First-principles data

Cs₃CoBr₅ (space group I4/mcm, no. 140)
functional: GGA-PBEsol
hole mass (harmonic mean over directions): 5.520 m_e
largest spin moment on one atom: 2.274 μB

cubic perovskite CsTlCl₃ (space group Fm-3m, no. 225), -3% uniaxial strain along [111]
functional: DFT-LDA
hole mass (harmonic mean over directions): 0.481 m_e
energy relative to the unstrained cell: 1.006 meV/atom
uniaxial stress, positive in tension: -0.330 GPa

NbSe₂Br₂ (space group C2/m, no. 12), +1.2% biaxial strain in the (001) plane
functional: DFT-LDA
remark: doubtful
hole mass (harmonic mean over directions): 1.538 m_e

BaSrZrTiO₆ (space group Pmm2, no. 25), +1.5% biaxial strain in the (001) plane
functional: GGA-PBEsol
remark: doubtful
hole mass (harmonic mean over directions): 1.500 m_e

MgCdZn₂O₄ (space group P3m1, no. 156), +1.5% biaxial strain in the (0001) plane, other dimensions held
functional: GGA-PBEsol
hole mass (harmonic mean over directions): 0.473 m_e
energy relative to the unstrained cell: 4.450 meV/atom
mean in-plane stress, positive in tension: 3.762 GPa

Mo₂S₃Te (space group P3m1, no. 156), -4.5% biaxial strain in the (0001) plane
functional: r2SCAN+D3(BJ)
hole mass (harmonic mean over directions): 0.842 m_e
energy relative to the unstrained cell: 68.82 meV/atom
mean in-plane stress, positive in tension: -13.47 GPa

Sn₂SiGeO₈ (space group Immm, no. 71), -1.5% biaxial strain in the (001) plane
functional: GGA-PBE
hole mass (harmonic mean over directions): 1.388 m_e

Ga₃P₂As (space group Cm, no. 8)
functional: GGA-PBEsol
hole mass (harmonic mean over directions): 0.212 m_e

Sb₄SeTe₅ (space group P1, no. 1)
functional: r2SCAN+D3(BJ)
remark: doubtful: the gap is so narrow that the bands may be inverted
hole mass (harmonic mean over directions): 0.105 m_e

PbCd4Se5 (space group Imm2), +1.5% biaxial strain in the (010) plane
functional: GGA-PBE
hole mass (harmonic mean over directions): 2.034 m_e
energy relative to the unstrained cell: 1.923 meV/atom
mean in-plane stress, positive in tension: 0.743 GPa

MgZn₄S₃Se₂ (space group R3m, no. 160), +2.4% uniaxial strain along [1-100], other dimensions held
functional: AM05
hole mass (harmonic mean over directions): 0.397 m_e
energy relative to the unstrained cell: 4.122 meV/atom
uniaxial stress, positive in tension: 2.309 GPa

K₂TaNbO₆ (space group R3m, no. 160), -2.25% biaxial strain in the (0001) plane
functional: GGA-PBE
remark: doubtful
hole mass (harmonic mean over directions): 1.477 m_e

Mg₆S₅Se (space group P3m1, no. 156)
functional: GGA-PBE
hole mass (harmonic mean over directions): 0.733 m_e

Zr₃TiO₈ (space group Amm2, no. 38)
functional: GGA-PBE
remark: doubtful
hole mass (harmonic mean over directions): 1.735 m_e

MgVAsO6 (space group Cm), at 1.5 GPa
functional: GLLB-SC
hole mass (harmonic mean over directions): 2.638 m_e

Al₂Ga₆Te₃Se₃S₂ (space group Pm, no. 6), at 3 GPa
functional: r2SCAN+D3(BJ)
hole mass (harmonic mean over directions): 0.299 m_e